Computed values

PBEsol run on ScBP2 in P-3m1, #164, 5 GPa finished: density of states within about 0.2 eV of the Fermi level = 0.274 states/eV per atom